We ran r2SCAN on Ge_{i} diffusion in cubic ZrN (zirconium nitride) (space group Fm-3m) (remark: not checked against measurements) and found that its migration barrier (in all three dimensions) is 3.13 eV and its solution energy at the highest saddle (against bulk Ge) is 11.23 eV.

We ran PBEsol on diffusion of the Ti self-interstitial along the Σ5 (210)[001] symmetric tilt grain boundary in rock-salt TiN (remark: not checked against measurements) and found that its migration barrier (along [001]) is 0.39 eV, its migration barrier (along [1-20]) is 3.08 eV, its migration barrier in the easiest direction minus the bulk's is 0.30 eV and its migration barrier in the easiest direction minus the bulk's, plus the segregation energy is -8.20 eV.